Calculated properties

AsFeNiO5 (No. 91) was studied in r2SCAN+U, where its ΔH_f equals -1.47 eV per atom.
CoNi4Zr (No. 216) was studied in r²SCAN, where its ΔH_f equals -0.28 eV per atom.
ClCo9 (No. 129) was studied in GGA-PBE, where its crystal density equals 7.18 g/cm³, its ΔE vs. competing phases equals 70 meV per atom, its cohesive energy (E_coh) equals 4.68 eV per atom and its DOS at E_F equals 1.03 per eV per atom.
B2Lu4O9 (No. 14) was studied in PBE0, where its ΔH_f equals -3.35 eV per atom.
Within r2SCAN+U, akimotoite (MgO3Si) (No. 148) is found to have a ΔH_f of -3.05 eV per atom. Experiment gives MgO3Si (R-3) a formation enthalpy of -1490 kJ/mol, or -3.0875 eV/atom (ilmenite, 298 K).
Within HSE, wurtzite InP (No. 186) is found to have a ΔH_f of -0.33 eV per atom. In experiments on InP (F-43m), the formation enthalpy is -22 kcal/mol, or -0.477 eV/atom.
Pt3SiZr2 (No. 166) was studied in r²SCAN, where its net magnetization equals 0.19 μB per atom.
Within r²SCAN, CoOsAs4 (C2/m) is found to have a cell volume per atom of 16.2 Å³ per atom.
Within r²SCAN, BiCdClO2 (No. 11) is found to have a calculated electronic band gap of 3.45 eV.
Within r2SCAN+rVV10, AgErTe2 (No. 156) is found to have a crystal density of 7.12 g/cm³ and a ΔE vs. competing phases of 35 meV per atom. Experimentally, AgErTe2 (P3m1) has a density of 7.8 g/cm³ (trigonal, CuScS2 type, single crystal, X-ray).
Co2O6Te (No. 12) was studied in r2SCAN+U+rVV10, where its cell volume per atom equals 10.4 Å³ per atom.
Fe2O4Sr (No. 63) was studied in r²SCAN, where its crystal density equals 5.49 g/cm³ and its cohesive energy (E_coh) equals 5.26 eV per atom.